O vacancy with 2 added H atoms near the amorphous La$_2$O$_3$/amorphous SiO$_2$ interface, 1.8 Å into the amorphous La2O3 from interface 1 by TASK (remark: one site in one model; includes a wider rearrangement of the stack; the same calculation in HSE06 missed its lab check) => thermodynamic charge-state transition energy (+2/0) measured from the valence band top of amorphous La$_2$O$_3$ 2.82 eV